Calculated properties

SnInAu (R3m)
functional: MS-PBEl
calculated bandgap: 0.0 eV

ordered Nb<sub>1.5</sub>Ta<sub>1.5</sub>HfC<sub>4</sub> (P2/m)
functional: HSE12s
calculated bandgap: 0.0 eV

IrSeBr (Pmmn), pressure: 1 GPa
functional: LDA
calculated bandgap: 0.0 eV

AlZn<sub>4</sub>Cu<sub>5</sub> (P4/mmm)
functional: r2SCAN+SOC
calculated bandgap: 0.0 eV

In<sub>2</sub>ZnGeAs<sub>4</sub> (I-42m), keeping the ZnIn<sub>2</sub>SnAs<sub>4</sub> lattice
functional: PBEsol0
calculated bandgap: 1.0 eV

Cu<sub>3</sub>NiRuCo<sub>2</sub> (Fmm2), 40% unlike-species pairs, I4mm ordering
functional: PBEsol
calculated bandgap: 0.0 eV

Ti2Ru2Co2ZnAl (P-4m2)
functional: MS0
calculated bandgap: 0.0 eV

RuNb<sub>7</sub> (Im-3m), uniaxial ε_[001] = +4.5%, ε<sub>⊥</sub> = 0
functional: HSE06
calculated bandgap: 0.0 eV

Ti8Fe6IrPt (I4/mmm)
functional: HISS
calculated bandgap: 0.0 eV

Pd<sub>3</sub>V (P6<sub>3</sub>/mmc), biaxially strained by +0.75% in the (0001) plane
functional: HSE06
calculated bandgap: 0.0 eV

C16H15 (P-1), at 0.5 GPa
functional: DD-RSH-CAM
calculated bandgap: 2.3 eV

C<sub>2</sub>H<sub>6</sub>Cl<sub>5</sub>TaTe (Cmc2<sub>1</sub>), pressure: 2 GPa
functional: HSE06+D3(BJ)
calculated bandgap: 2.6 eV

ordered Mg<sub>0.25</sub>Zn<sub>0.75</sub>S<sub>0.5</sub>Se<sub>0.5</sub> (Cmm2)
functional: HSE06
calculated bandgap: 3.0 eV

SnRu<sub>2</sub>Y<sub>3</sub> (P4/mmm)
functional: HSE06
calculated bandgap: 0.0 eV

C<sub>4</sub>H<sub>5</sub>N<sub>3</sub>Se (P-1), keeping the C<sub>4</sub>H<sub>5</sub>N<sub>3</sub>S lattice
functional: HSE03+SOC
calculated bandgap: 4.2 eV

C<sub>4</sub>H<sub>10</sub>Se (P1), biaxially strained by +0.5% in the (010) plane
functional: r2SCAN+D3(BJ)
calculated bandgap: 3.9 eV